DFT results

- LaAuInGa2 (No. 44), (100) surface, slab thickness = 8.7 Å: DFT (LDA) mean density of states in a window of roughly ±0.2 eV centred on EF 0.654 states/eV per atom
- MoRuNi (P21/m), (010) surface, 8.4 Å film: DFT-HSE06 work function 4.78 eV
- Rh5AgIn4 (No. 123), (101) surface, slab thickness = 12.5 Å: DFT-HSE06 calculated band gap 0.00 eV
- Ca2CuO3 (No. 71), Te at the Cu position (TeCu), substituted fraction x = 1/5: DFT-PBEsol substitution energy E_sub 1.22 eV
- KTlCl4 (I41/a), (101) surface, 12.6 Å film: TPSS calculated direct band gap 2.901 eV
- γ2-Mn5Al8, Hg at the Al position (HgAl) (next to 8 Al and 3 Mn), substituted fraction x = 1/16: DFT-PBEsol (remark: doubtful) mean density of states in a window of roughly ±0.4 eV centred on EF 0.664 states/eV per atom, spin polarization near the Fermi level -14.06 %, total spin magnetic moment of the cell 4.565 μ_B, maximum site-projected spin moment 1.855 μ_B
- MgZrIrIn (F-43m), Cd substituting for In, 1 in 8: DFT-r2SCAN calculated max. energy gap near EF 0.796 eV, calculated highest occupied to lowest unoccupied eigenvalue gap 0.000 eV
- breyite (CaSiO3), Sn at the Si position (SnSi) (site 1 of 3), substituted fraction x = 1/6: TPSSh calculated max. energy gap near EF 4.738 eV, calculated highest occupied to lowest unoccupied eigenvalue gap 4.738 eV
- CaRh6As4 (No. 187): DFT-HSE06 mean density of states in a window of roughly ±0.4 eV centred on EF 0.348 states/eV per atom
- GaAl2AsSb2 (Cm), (010) surface, 6.4 Å film: DFT-HSE06 ionization potential 5.33 eV
- MgSn3Zn4O8 (Pm), S substituting for O (site 8 of 8), 1 in 16: rVV10 substitution energy E_sub 2.62 eV
- CaCoTeO5 (No. 15): DFT-HSE06 calculated band gap 2.75 eV
- V2CS2 (No. 166): r2SCAN+D3(BJ) unit-cell parameter a 3.047 Å, c-axis lattice parameter 25.14 Å
- MgLa2O4 (No. 64), Cu at the Mg position (CuMg), substituted fraction x = 1/4: vdW-DF-cx calculated highest occupied to lowest unoccupied eigenvalue gap 0.809 eV
- Cd3Zn3S4Te2 (No. 8), neutral Te antisite on the Zn site (TeZn) (site 1 of 3), 36-atom cell, μi = μi(pure element): DFT-HSE06 formation energy E_f 2.81 eV
- ScCoBN (No. 129), (100) surface, slab thickness = 4.9 Å: PET-OMat-S (machine-learned potential) γ_surf 2.17 J m⁻²
- NbCrN (P4/nmm), (110) surface, 8.5 Å film: mBEEF (remark: doubtful: it includes the strain energy of another functional's geometry) γ_surf 2.01 J m⁻²
- rock-salt ZrN (No. 225), Ta at the Zr position (TaZr), substituted fraction x = 1/27: DFT-HSE06 mean density of states in a window of roughly ±0.4 eV centred on EF 0.277 states/eV per atom
- cubic Cs2NaAlF6, (110) surface, slab thickness = 9.1 Å: DFT-PBEsol ionization potential 7.18 eV
- VMoSi (No. 189), (10-10) surface, slab thickness = 11.5 Å: DFT-PBEsol calculated band gap 0.00 eV
- Hg2SeTe (No. 31), (100) surface, slab thickness = 9.0 Å: DFT-r2SCAN average distance from each atom to its closest neighbor 2.657 Å, height difference between the highest and lowest nuclei in the film 7.491 Å, closest atom–atom distance 2.594 Å
- RuCoNi2 (No. 187): PET-OMat-S (machine-learned potential) volume 11.8 Å³ per atom
- UFe3B2 (No. 191): r2SCAN-L mean density of states in a window of roughly ±0.4 eV centred on EF 0.729 states/eV per atom
- Mg3BN3 (No. 123), (110) surface, slab thickness = 10.9 Å: DFT-PBEsol γ_surf 0.80 J m⁻²